Computed values

When Ag8In3Sn (space group R3m) (on the lattice of Cu8In3Sn) is calculated with HSE03, the density of states within about 0.4 eV of the Fermi level is 0.195 states/eV per atom.